* gaseous SnMeI, name: iodo(methyl)tin: G0W0@ωB97X-D3(BJ)//ωB97X-D3(BJ) (remark: not checked against measurements) binding energy of occupied level 2 (counted from the highest, with levels of like energy grouped) 9.7 eV, binding energy of occupied level 3 (counted from the highest, with levels of like energy grouped) 10.6 eV, binding energy of occupied level 4 (counted from the highest, with levels of like energy grouped) 14.2 eV, binding energy of occupied level 5 (counted from the highest, with levels of like energy grouped) 14.8 eV, binding energy of occupied level 6 (counted from the highest, with levels of like energy grouped) 20.8 eV, binding energy of occupied level 7 (counted from the highest, with levels of like energy grouped) 22.1 eV
* α-cristobalite SiO2(101) with 4.9 single silanols per nm², reaction O-In(acac)2* + H2O → O-In(OH)(acac)* + Hacac (co-reactant's ligand exchange; following O-H* + In(acac)3 → O-In(acac)2* + Hacac; the grafted In is bonded to one O and one OH of the surface), 1.63 nm² cell: transition-state theory on RPBE//r²SCAN+rVV10 (remark: r2SCAN+rVV10 missed its lab check on barriers; a higher saddle may lie on the way; a lower path may exist; the products lie above the transition state) log10 of the rate constant of crossing the barrier in s⁻¹ (from the adsorbed state, 300 °C) 8.5, log10 of the rate constant of crossing the barrier in s⁻¹ (from the adsorbed state, 400 °C) 9.1
* [La(H2O)9]^3+ + SO4^2- = [La(SO4)(H2O)8]^+ + H2O (aqueous), ligand, in any protonation state: sulfate: r²SCAN-D4/SMD//B3LYP-D4 with 12 explicit outer waters (remark: the same calculation in ωB97M-V/SMD missed its lab check; the method's mean absolute error on like measurements is 2.9 log units) log10 of the binding constant at 25 °C 4.9
* aminated m-HfO2(001) carrying 3.8 μ2-NH2 and 3.8 μ2-OH per nm², band of the O-H stretch of hydrogen-bonded OH bonded to three Hf (one mode per cell) at the reacting site after the step N-H* + HfCl4 → N-HfCl3* + HCl, 1.1 nm² cell: GGA-PBEsol (remark: not checked against measurements; the product may have lower forms) infrared intensity (per cell, field normal to the surface) 2.8 km/mol
* polar orthorhombic Pca21 phase of HfO2 in which lanthanum replaces 6.25% of the cations, filling consecutive cation planes normal to c one at a time, and 1.56% of the oxygen atoms are removed for charge balance, stress-free, Hf30La2O63 cell, single domain, axis 1 the long one and 3 along the polarization as counted from fluorite: DFT-LDA (remark: not checked against measurements) piezoelectric constant e33 -1.59 C/m², piezoelectric constant e31 -1.30 C/m², piezoelectric constant e32 -1.49 C/m², piezoelectric constant e15 -0.17 C/m², piezoelectric constant e24 0.68 C/m²
* Si0.5Ge0.5(100)-(2×1), with one H on each dimer atom, reaction Si-H* + Sn(NMe2)4 → Si-Sn(NMe2)3* + HNMe2 (ligand exchange on a hydrogen-ended surface), 1.22 nm² cell: RPBE//r²SCAN+rVV10 (remark: not checked against measurements; one random arrangement of the alloy) adsorption energy before reaction (negative if bound) 0.68 eV, reaction energy (from the separated reactants to the separated products) -0.09 eV, reaction energy (from the separated reactants to the separated products, at the best site found) -0.25 eV, reaction energy (from the separated reactants to the adsorbed products, before desorption) 1.01 eV
* 2×1-reconstructed (100) face of germanium with one hydrogen atom chemisorbed on every dimer atom, band of the Hf-N stretch of N bonded to two C and Hf (mixed with the N-C stretch of CH2 bonded to C and N; the lower in wavenumber of 2 such; one mode per cell) at the reacting site after the step Ge-H* + Hf(NEtMe)4 → Ge-Hf(NEtMe)3* + HNEtMe, 1.3 nm² cell: GGA-PBEsol (remark: not checked against measurements; the product may have lower forms; rough, from few k-points) infrared intensity (per cell, summed over both in-plane directions) 22 km/mol
* SiFN(CH3)2* → N(CH3)2* + SiF* on the Si-terminated HfSi(210) surface (b < c < a): harmonic transition-state theory on RPBE//rev-vdW-DF2 (remark: the saddle has no imaginary mode on a rigid slab) log10 of the forward rate constant in s⁻¹ (200 °C) 4.4, log10 of the forward rate constant in s⁻¹ (300 °C) 6.2, log10 of the forward rate constant in s⁻¹ (400 °C) 7.4, log10 of the backward rate constant in s⁻¹ (300 °C, per site at unit coverages) 10.9
* amorphous 3:2:1 indium-gallium-zinc oxide, O atom (bonded to 1 In and 2 Ga; 3.08 Å from the defect) at an O vacancy (charge +2; the missing O was bonded to 4 In; nearest metals In at 2.3 Å, In at 2.5 Å, In at 2.6 Å, In at 2.9 Å and In at 3.2 Å): LAK on r²SCAN geometries (remark: such values missed their lab check; a learned potential made the glass) quadrupole coupling C_Q of ¹⁷O 5.11 MHz
* bare monoclinic ZrO2(-111), surface O atom (bonded to 2 Zr, and to Si of the adsorbate; 0.2 Å above the adsorbate-free surface's top heavy atom) beside reacted SiH3Cl (split into SiH3 (on O) and Cl (on Zr)), coverage 0.75 per nm²: HSE06 ΔSCF on r²SCAN+rVV10 geometries (remark: its lab check passed, but had no case like this; other products may be lower) core-level O 1s binding energy (from the vacuum level of the adsorbate-free surface, calibrated to one measured line) 536.20 eV, core-level O 1s binding-energy shift (relative to the substrate's own line) 1.02 eV
* the reaction CH3C(CH2)N* → CH3CN* + CH2* on Si-terminated CoSi2(111) precovered with 5.4 N per nm², 1.12 nm² cell: harmonic transition-state theory on RPBE//rev-vdW-DF2 (remark: the surface itself rearranges; the layer rearranges into a lower form than its reference; the layer has a lower arrangement that the search missed; the barrier may be too high, as the path starts above the reactants' lowest state; may include a further rebuilding of the surface; the layer is metastable) log10 of the backward rate constant in s⁻¹ (300 °C, per site at unit coverages) 1.3
* amorphous In-Ga-Zn oxide (In:Ga:Zn = 1:3:6), O atom (bonded to 1 Ga and 2 Zn at 1.81 to 1.98 Å), defect-free, quenched sample 6: LAK on r²SCAN geometries (remark: such values missed their lab check; a learned potential made the glass) quadrupole coupling C_Q of ¹⁷O 3.87 MHz
* RhCl3* dissociation to RhCl2* + Cl* on Zn/Rh(111) with 15.9 Zn atoms/nm², 1.01 nm² cell: rev-vdW-DF2 (remark: this method missed its lab check on clean surfaces' barriers; no saddle, as the path falls straight to the products; a reactant or product has no intact minimum) energy of the proposed path's top relative to the gas-phase reactant -1.75 eV
* α-Al2O3, Zn_Al–Ge_Al center, charge +1, spin 1/2, about C1 symmetry, nucleus: O with 4 Al at 1.86 to 1.98 Å, 4.62 Å from the atom with the most spin: HSE06 hybrid DFT net p spin on the atom (in its PAW sphere) 0.025 electrons
* surface reaction CH3C(CH2)CH3_ads → CH3C(CH2)CH2_ads + H_ads on RuAl(110), Al/Ru termination: rev-vdW-DF2 (remark: this method missed its lab check) activation barrier from the adsorbed reactant 0.35 eV, energy of the transition state relative to the gas-phase reactant -0.93 eV
* polar orthorhombic (Pca21) ZrO2 with Nd on 6.25% of the cation sites and compensating vacancies on 1.56% of the O sites, (001) film at -2% biaxial strain, one quasi-random Zr30Nd2O63 cell, single domain, axis 1 the long one and 3 along the polarization as counted from fluorite: r2SCAN meta-GGA (remark: not checked against measurements) elastic constant C44 83 GPa, elastic constant C55 82 GPa, elastic constant C66 121 GPa
* reaction CH3* → CH2* + H* on Al-terminated Al3Ta(110) precovered with 8.6 CH3 per nm², 1.4 nm² cell: rev-vdW-DF2 (remark: the layer has a lower arrangement that the search missed; the layer rearranges into a higher form than its reference, and a lower one may exist; a lower path, on which other bonds change too, may exist; the barrier may be too low, as DFT didn't follow the whole path) C-H distance in the transition state (breaking bond) 1.76 Å, magnitude of the transition state's imaginary frequency (rigid slab) 642 cm-1, zero-point correction to the forward barrier -0.14 eV
* In-Ga-O in the amorphous phase (In:Ga at. ratio 1:5), O atom (bonded to 3 Ga; 3.29 Å from the defect) at an O vacancy holding two H (charge +2; as one H on metal and a hydroxyl; the missing O was bonded to 3 Ga; nearest metals Ga at 1.9 Å, Ga at 1.9 Å, Ga at 3.1 Å, Ga at 3.8 Å and Ga at 3.9 Å): LAK on r²SCAN geometries (remark: such values missed their lab check; a learned potential made the glass) quadrupole coupling C_Q of ¹⁷O 4.91 MHz
* (2×2)-O/Ru(0001), 0.25 ML in hcp hollow sites, band of the bend of CH bonded to two C and Pt (the 6th highest in wavenumber of 7 such; 2 modes per cell) at the reacting site after the step Pt(MeCp)Me3 → Pt(MeCp)Me2* + Me*, 1.0 nm² cell: rev-vdW-DF2 (remark: such values missed their lab check in r2SCAN+rVV10; the product may have lower forms) harmonic wavenumber (intensity-weighted mean) 850 cm-1
* anatase (TiO2), H_i–Al_Ti center, charge +1, spin 1/2, about Cs symmetry, nucleus: O with 1 Al at 1.92 Å and 2 Ti at 2.08 to 2.35 Å, with the most spin: PBEsol on HSE06 geometries (remark: a lower, rearranged state exists) isotropic ¹⁷O hyperfine coupling a -27.8 MHz, axial ¹⁷O hyperfine coupling b (A∥ = a + 2b) -99.8 MHz, quadrupole coupling eQVzz/h of ¹⁷O -10.1 MHz, net spin on the atom (in its Voronoi cell) 0.683 electrons
* Si3H8* + Cl* → SiH3SiH2SiH2* + HCl* on Co/Si-terminated CoSi(100) with 8.5 Cl·nm⁻² preadsorbed, 1.17 nm² cell: RPBE//rev-vdW-DF2 (remark: the barrier may be too high, as the path starts above the reactants' lowest state; the surface itself rearranges; the layer rearranges into a higher form than its reference, and a lower one may exist; it binds differently on the clean surface) energy of the transition state less that on the clean surface, both relative to the gas 5.86 eV
* gaseous La(OH)(OiPr)2, name: hydroxodiisopropoxolanthanum: binary-encounter-Bethe (BEB) theory on Hartree-Fock orbitals with an ωB97M-V threshold (remark: not checked against measurements) total electron-impact ionization cross section at 70 eV 26.8 Å², total electron-impact ionization cross section at 100 eV 26.4 Å², total electron-impact ionization cross section at 200 eV 21.4 Å², total electron-impact ionization cross section at 500 eV 12.8 Å², total electron-impact ionization cross section at 1000 eV 7.77 Å²
* Au [No. 225], lanthanum diffusion by exchange with a vacancy, on Au's site, paired with a vacancy of Au: PBEsol on r²SCAN geometries (remark: the same calculation in r2SCAN missed its lab check on differences between solutes) activation energy of diffusion with equilibrium vacancies 0.76 eV, activation energy of diffusion at a fixed vacancy concentration 0.10 eV
* vacancy-compensated Gd-doped Pca2₁ Hf0.25Zr0.75O2, Gd on 6.25% of cation sites and vacancies on 1.56% of O sites, stress-free, one quasi-random Zr23Hf7Gd2O63 cell: GGA-PBEsol (remark: not checked against measurements; 4f levels left out) calculated band gap (counting any defect levels) 3.38 eV
* ZrSiO4 [I41/amd], Ir on Si's site: r2SCAN meta-GGA distance from the Ir atom to its nearest neighbour, O (charge +3) 1.77 Å, displacement of the Ir atom from the lattice site (charge +3) 0.26 Å, distance from the Ir atom to its nearest neighbour, O (charge +2) 1.77 Å, displacement of the Ir atom from the lattice site (charge +2) 0.30 Å, distance from the Ir atom to its nearest neighbour, O (charge +1) 1.83 Å, displacement of the Ir atom from the lattice site (charge +1) 0.01 Å
* TaN(001)/monoclinic HfO2(001)/TaN(001), Hf atom (bonded to 4 O at 2.01 to 2.10 Å, 1 H at 2.29 Å and 1 N at 2.43 Å; bonded to the added H; 2.5 Å into the monoclinic HfO2(001) from the electrode's outer plane) at interstitial H (1.8 Å into the monoclinic HfO2(001) from the electrode's outer plane) in a stack: r2SCAN meta-GGA (remark: one small model of the interface; the stack has a lower, rebuilt form) Bader charge of Hf (ground state) 2.65 e, gain of electrons on the atom with a core hole (in the bands within about 1 eV of the Fermi level) 0.70
* reaction Cu(acac)2(g) + 6 Al(CH3)2Cl(g) → CuAl(s) + 2 Al(acac)(CH3)2(g) + 3 Al(CH3)Cl2(g) + 5 CH3(g), acac: acetylacetonate: ωB97M(2) with measured sublimation enthalpies and rev-vdW-DF2's formation energy of the solid (remark: the same calculation in ωB97M-V missed its lab check) reaction enthalpy at 298 K 3.69 eV
* ordered Hf0.5Zr0.5O2 [No. 7], H_i–W_Hf center, net spin 2 μB at charge -1 and 1 μB at charge -2, in a metastable form at charge -1: HSE06 hybrid DFT mass-weighted displacement ΔQ between the charge states (-1/-2) 4.36 amu^½ Å, largest displacement of an atom between the charge states (-1/-2) 0.49 Å
* substitutional Ga on an Si site near the amorphous SiO2/amorphous InGaZnO4 interface, 0.1 Å into the amorphous SiO2 from interface 1, at a site bonded to 4 O: HSE06 hybrid DFT (remark: one site in one model) net spin moment (charge state +1) 0.00 μB, length of the Ga atom's shortest bond, to O (charge state +1) 1.809 Å, intrinsic atomic orbital (IAO) charge of the Ga atom (charge state +1) 1.10 e
* wurtzite AlN [P63mc], B on Al's site next to Li on Al's site, charge -1, spin 1/2, about C1 symmetry, nucleus: Al with 4 N at 1.87 to 1.95 Å, 1.95 Å from the atom with the most spin: r²SCAN on HSE06 geometries quadrupole coupling eQVzz/h of ²⁷Al 5.11 MHz, net spin on the atom (in its Voronoi cell) -0.003 electrons
* 2H-stacked MoTe2 (P63/mmc) in which bromine substitutes for 1% of the tellurium atoms (impurity density 2.6×10²⁰ cm⁻³), bulk layered crystal, periodic array of neutral dopants, at the undoped r2SCAN+rVV10 lattice, site symmetry m, no spin-orbit coupling: TASK on r²SCAN+rVV10 geometries (remark: not checked against measurements; another form is close in energy, and other methods may prefer it) calculated mean energy of the majority-spin impurity band in the gap (above the valence band edge) 0.69 eV, calculated bottom of the majority-spin impurity band in the gap (above the valence band edge) 0.66 eV, calculated top of the majority-spin impurity band in the gap (above the valence band edge) 0.69 eV, filling of the majority-spin impurity band in the gap 100 %, share on Br of the majority-spin impurity band in the gap 3 %, share on Br's neighbors of the majority-spin impurity band in the gap 57 %
* the transition state of the gas-phase reaction Mo(N(CH3)2)4 + cyclo[OSiH2OSiH2] → Mo(OSiH2OSiH2N(CH3)2)(N(CH3)2)3, singlet path, step 2 of 2; second reactant: a molecular model of a siloxane ring of two Si; surface modeled: silica: ωB97X-D3(BJ) Si-N distance (bond that the reaction forms) 1.83 Å, Si-N Mayer bond order (bond that the reaction forms) 0.78